KN2O2Sc2Zr (R-3m)
functional: r2SCAN+rVV10
net spin moment: 0.00 μB per atom

Br4OW (I4)
functional: r2SCAN
net spin moment: 0.00 μB per atom

NF3·HF (P-1)
functional: r2SCAN+rVV10
net spin moment: 0.00 μB per atom

InLiTe4Zn2 (I-42m)
functional: HSE06
net spin moment: 0.00 μB per atom

F6LuNd (Pmc2_1)
functional: r2SCAN
remark: 4f moments left out
net spin moment: 0.00 μB per atom

HfLi2N4W (Pmn2_1)
functional: r2SCAN
net spin moment: 0.00 μB per atom

Rb2Te2 (Pbam)
functional: r2SCAN+rVV10
net spin moment: 0.00 μB per atom

Al2MgPd2Pt (Pmc2_1)
functional: r2SCAN
net spin moment: 0.00 μB per atom